At the r2SCAN+rVV10 level, Ta2Cr2O11 (R-3m, #166) shows a mean Bader charge on chromium atoms of 2.24 e, a mean Bader charge on tantalum atoms of 3.11 e and a mean Bader charge on oxygen atoms of -0.97 e.
At the r²SCAN level, tetragonal scheelite bismuth vanadate shows a mean Bader charge on bismuth atoms of 2.13 e, a mean Bader charge on vanadium atoms of 2.28 e and a mean Bader charge on oxygen atoms of -1.10 e.
At the r²SCAN level, CuScGe (P63mc, #186) shows a mean Bader charge on scandium atoms of 1.56 e, a mean Bader charge on copper atoms of -0.52 e and a mean Bader charge on germanium atoms of -1.05 e.
According to r²SCAN, ZnRhHo (Pnma, #62) has a mean Bader charge on holmium atoms of 1.53 e, a mean Bader charge on rhodium atoms of -1.46 e and a mean Bader charge on zinc atoms of -0.08 e.
At the r2SCAN+rVV10 level, NbIBr3 (Immm, #71) shows a mean Bader charge on niobium atoms of 1.78 e, a mean Bader charge on iodine atoms of -0.40 e and a mean Bader charge on bromine atoms of -0.46 e.
According to r2SCAN+rVV10, Ba3AgO (C2/m) has a mean Bader charge on barium atoms of 1.08 e, a mean Bader charge on silver atoms of -1.76 e and a mean Bader charge on oxygen atoms of -1.49 e.
At the r²SCAN level, Al4Ag4Ca (I4/m, #87) shows a mean Bader charge on calcium atoms of 1.49 e, a mean Bader charge on silver atoms of -1.55 e and a mean Bader charge on aluminum atoms of 1.18 e.
At the r2SCAN+rVV10 level, Cs2LiAcBr6 (P21/c) shows a mean Bader charge on cesium atoms of 0.86 e, a mean Bader charge on lithium atoms of 0.91 e, a mean Bader charge on actinium atoms of 2.14 e and a mean Bader charge on bromine atoms of -0.80 e.
According to r2SCAN+rVV10, MgLuRbS3 (Cmcm, #63) has a mean Bader charge on rubidium atoms of 0.84 e, a mean Bader charge on lutetium atoms of 1.99 e, a mean Bader charge on magnesium atoms of 1.66 e and a mean Bader charge on sulfur atoms of -1.49 e.
According to r²SCAN, AlZr2Mg (P4/mmm, #123) has a mean Bader charge on magnesium atoms of 1.43 e, a mean Bader charge on zirconium atoms of 0.13 e and a mean Bader charge on aluminum atoms of -1.69 e.
According to r²SCAN, CuPtPa (P63/mmc, #194) has a mean Bader charge on protactinium atoms of 1.64 e, a mean Bader charge on platinum atoms of -1.42 e and a mean Bader charge on copper atoms of -0.22 e.
At the r²SCAN level, Y3Co4Al12 (P63/mmc) shows a mean Bader charge on yttrium atoms of 1.43 e, a mean Bader charge on cobalt atoms of -3.46 e and a mean Bader charge on aluminum atoms of 0.80 e.
According to r2SCAN+rVV10, YPSe3S (P-1, #2) has a mean Bader charge on yttrium atoms of 1.98 e, a mean Bader charge on phosphorus atoms of 0.73 e, a mean Bader charge on selenium atoms of -0.60 e and a mean Bader charge on sulfur atoms of -0.91 e.
According to r²SCAN, BaNi4As3 (P4/mmm) has a mean Bader charge on barium atoms of 1.31 e, a mean Bader charge on nickel atoms of 0.11 e and a mean Bader charge on arsenic atoms of -0.58 e.
According to r²SCAN, Sc2ZrCo9 (R-3m) has a mean Bader charge on scandium atoms of 1.49 e, a mean Bader charge on zirconium atoms of 1.60 e and a mean Bader charge on cobalt atoms of -0.51 e.
According to r²SCAN, ScMgAu2Si2 (P-6m2) has a mean Bader charge on scandium atoms of 1.57 e, a mean Bader charge on magnesium atoms of 1.64 e, a mean Bader charge on gold atoms of -1.53 e and a mean Bader charge on silicon atoms of -0.08 e.
According to r²SCAN, Ir4CaB4 (P42/nmc, #137) has a mean Bader charge on calcium atoms of 1.42 e, a mean Bader charge on iridium atoms of -0.45 e and a mean Bader charge on boron atoms of 0.09 e.
According to r²SCAN, InFe8Nb3 (P3m1, #156) has a mean Bader charge on niobium atoms of 0.88 e, a mean Bader charge on iron atoms of -0.34 e and a mean Bader charge on indium atoms of 0.09 e.
At the r²SCAN level, Ga7Ni16Zr6 (Fm-3m, #225) shows a mean Bader charge on zirconium atoms of 1.51 e, a mean Bader charge on nickel atoms of -0.57 e and a mean Bader charge on gallium atoms of 0.01 e.
At the r²SCAN level, Zn3ScAlO6 (R3m) shows a mean Bader charge on zinc atoms of 1.30 e, a mean Bader charge on scandium atoms of 2.10 e, a mean Bader charge on aluminum atoms of 2.58 e and a mean Bader charge on oxygen atoms of -1.43 e.
According to r2SCAN+U, NiZnLa2O6 (R-3, #148) has a mean Bader charge on lanthanum atoms of 2.16 e, a mean Bader charge on zinc atoms of 1.42 e, a mean Bader charge on nickel atoms of 1.52 e and a mean Bader charge on oxygen atoms of -1.21 e.
At the r²SCAN level, InTaFe2 (Fm-3m, #225) shows a mean Bader charge on iron atoms of -0.34 e, a mean Bader charge on tantalum atoms of 0.71 e and a mean Bader charge on indium atoms of -0.03 e.
At the r²SCAN level, Li3SrTcN3 (R-3) shows a mean Bader charge on lithium atoms of 0.86 e, a mean Bader charge on strontium atoms of 1.45 e, a mean Bader charge on technetium atoms of 1.10 e and a mean Bader charge on nitrogen atoms of -1.72 e.
At the r²SCAN level, Pd7Ca3B2 (R-3m, #166) shows a mean Bader charge on calcium atoms of 1.38 e, a mean Bader charge on palladium atoms of -0.63 e and a mean Bader charge on boron atoms of 0.12 e.